Ga2Al2BiSb3 [C2]
functional: r²SCAN+rVV10
cell volume per atom: 29.5 Å³ per atom

BaSb2B2O7 [R32]
functional: PET-OMAD-S (machine-learned potential)
frequency of the lowest Γ-point optical mode (negative values denote imaginary frequencies): 58.09 1/cm

GaBNAs [P-6m2]
functional: LC-ωPBE
calculated min. direct gap: 4.349 eV

trigonal Hf1 P3 Y2 [P-3m1, #164]
functional: HSE06 hybrid DFT
B_0: 110 GPa